First-principles data

Crystal & System & Method & Remark & Initial-state Ga 1s binding energy relative to the average for gallium in the defect-free film [eV] & Ga 1s binding energy shift in the initial-state approximation, relative to the same atom without the defect [eV] \\
\hline
a-InGaZnO₄ (low density, 5.53 g/cc) & Ga atom (bonded to 4 O; 3.09 Å from the defect) at an O vacancy holding one H (charge +1; as H on metal; the missing O was bonded to 1 In, 1 Ga and 1 Zn; nearest metals Ga at 1.7 Å, Zn at 2.0 Å, In at 2.3 Å, Ga at 2.8 Å and Ga at 3.3 Å) & r2SCAN & not checked against measurements; a learned potential made the glass; includes a lasting rearrangement of the glass; without the cell's charged background, about 0.2 eV higher per unit of positive charge; with the core hole its sign may differ & 0.09 & 0.11 \\
amorphous multicomponent oxide with In, Ga and Zn cations in a mole ratio of 2:1:2 & Ga atom (bonded to 4 O; 2.93 Å from the defect) at interstitial H (charge -1; as a hydroxyl; nearest metals Zn at 2.5 Å, In at 2.7 Å, Ga at 2.7 Å, Ga at 2.9 Å and Ga at 3.0 Å) & r2SCAN & not checked against measurements; a learned potential made the glass; it may ionize in a larger cell; metals trap two of the electrons, and in HSE06 such forms are almost never as stable as charge +1; includes a lasting rearrangement of the glass; without the cell's charged background, about 0.2 eV higher per unit of positive charge; with the core hole its sign may differ & 0.14 & 0.19 \\
amorphous-phase Ga₂O₃ & Ga atom (with a share of the trapped electrons; neighbours O at 1.87, 1.87 and 1.97 Å; nearest metal Ga at 2.45 Å; 1.27 Å from the defect) at an O vacancy (charge 0; the missing O was bonded to 3 Ga; nearest metals Ga at 1.3 Å, Ga at 1.7 Å, Ga at 3.0 Å, Ga at 3.2 Å and Ga at 3.3 Å) & r2SCAN & not checked against measurements; a learned potential made the glass; includes a lasting rearrangement of the glass; with the core hole its sign may differ & 0.41 & 0.57 \\